The point defect Bᵢ× in Sc₂GeSe [R-3m, no. 166] (relative to the pure elements, supercell of 28 atoms) was studied in PET-MAD-S 1.6 (machine-learned potential), where its formation energy equals 0.57 eV.
The point defect Bi_Se (next to 2 Ta and 1 W) in TaWS₃Se [P1, no. 1] (site fraction 1/4) was studied in r²SCAN, where its density of states within about 0.4 eV of the Fermi level equals 0.358 states/eV per atom.
The point defect Vac_Pb× (site 3 of 5) in Pb₈Se₃Te₅ [P2/m, no. 10] (relative to the pure elements, supercell of 32 atoms) was studied in rev-vdW-DF2, where its formation energy equals 2.26 eV.
A neutral Te vacancy in Sn2S3Te [P3m1] (24-atom cell) was studied in r2SCAN-L, where its density of states within about 0.4 eV of the Fermi level equals 0.285 states/eV per atom.
Within GAM, the point defect As_Ni in B20 NiSi [P2₁3, no. 198] (site fraction 1/16) (remark: doubtful: this method may have relaxed the cell to another structure than the given one) is found to have a density of states within about 0.4 eV of the Fermi level of 0.363 states/eV per atom.
Within r²SCAN, the point defect P_C (next to 3 Ti and 3 Zr) in zirconium titanium vanadium carbide Zr₂Ti₂VC₅ [R-3m, no. 166] (site fraction 1/20) is found to have a substitution energy of 0.70 eV.
Within GGA-PBEsol, P₂WO₈ [P-3m1, no. 164] is found to have a mean electron effective mass of 0.57 electron masses.
The point defect Vac_S× (next to 2 Al, 1 Cd and 1 Cu) in copper cadmium aluminum sulfide CuCdAlS₃ [Cm, no. 8] (supercell of 36 atoms) was studied in HSE, where its calculated widest gap near the Fermi level equals 1.465 eV and its calculated gap between filled and empty levels equals 1.465 eV.